First-principles data

MgAg$_{3}$ (P6$_{3}$/mmc) was studied in DFT (PBEsol), where its resistivity at 300 K equals 3.2 μΩ cm.
HfNbWAl$_{9}$ (Fmm2) was studied in DFT (PBEsol) (remark: doubtful), where its resistivity at 300 K equals 42.0 μΩ cm.
Within DFT (PBEsol), ScZrSnC (P63mc) is found to have a resistivity at 300 K of 15.2 μΩ cm.
Within DFT (PBEsol), Hf$_{3}$NbN$_{4}$ (P$\bar{6}$m2) is found to have a resistivity at 300 K of 34.0 μΩ cm.
La2Ir3Ga (R-3m) was studied in DFT (r2SCAN), where its resistivity at 300 K equals 33.0 μΩ cm.
Mg$_{2}$Pd (I4/mmm) (fixed Ti$_{2}$Pd cell) was studied in DFT (r2SCAN), where its resistivity at 300 K equals 4.0 μΩ cm.
CaYS$_{2}$ (P4/mmm) was studied in DFT (r2SCAN), where its resistivity at 300 K equals 18.2 μΩ cm.
Within DFT (PBEsol), Pd$_{4}$GeSi (P4mm) (fixed Ni$_{4}$GeSi cell) is found to have a resistivity at 300 K of 12.9 μΩ cm.
Within DFT (r2SCAN), HfAgNiAl (P63mc) is found to have a resistivity at 300 K of 41.4 μΩ cm.
Within DFT (r2SCAN), Sc3C (R-3c) (on the lattice of Sc3O) (remark: doubtful) is found to have a resistivity at 300 K of 226.4 μΩ cm.
Within DFT (PBEsol), SrPt$_{2}$In$_{2}$ (I4/mmm) is found to have a resistivity at 300 K of 12.9 μΩ cm.
V$_{2}$CuAl (P4/mmm) was studied in DFT (PBEsol), where its resistivity at 300 K equals 21.2 μΩ cm.
Ti4GaGe (P4/mmm) (on the lattice of V4GaGe) was studied in DFT (r2SCAN), where its resistivity at 300 K equals 44.5 μΩ cm.
LaGaAl (Amm2) was studied in DFT (PBEsol), where its resistivity at 300 K equals 42.9 μΩ cm.
InAl$_{3}$N$_{2}$As$_{2}$ (P3m1) was studied in DFT (PBEsol) (remark: doubtful), where its resistivity at 300 K equals 56.1 μΩ cm.
Within DFT (r2SCAN), ScHfAl (P4/nmm) is found to have a resistivity at 300 K of 69.8 μΩ cm.
Zr2TiAu (P42/mmc) was studied in DFT (PBEsol), where its resistivity at 300 K equals 50.0 μΩ cm.
Within DFT (PBEsol), ScAlSi (P$\bar{6}$2m) is found to have a resistivity at 300 K of 60.2 μΩ cm.
LaPdGa$_{2}$Si (I4mm) was studied in DFT (PBEsol), where its resistivity at 300 K equals 23.5 μΩ cm.
MgIrZn (Imma) was studied in DFT (PBEsol), where its resistivity at 300 K equals 18.6 μΩ cm.
Within DFT (r2SCAN), Sr$_{2}$CuIn$_{3}$ (Cm) (fixed Sr$_{2}$AuIn$_{3}$ cell) is found to have a resistivity at 300 K of 59.4 μΩ cm.
Within DFT (PBEsol), Zr$_{3}$Ag (Pm$\bar{3}$n) is found to have a resistivity at 300 K of 58.7 μΩ cm.
Within DFT (r2SCAN), Ti$_{2}$SbP (P6$_{3}$/mmc) is found to have a resistivity at 300 K of 31.5 μΩ cm.
Within DFT (PBEsol), Nb$_{4}$InC$_{2}$S (P$\bar{6}$m2) is found to have a resistivity at 300 K of 20.6 μΩ cm.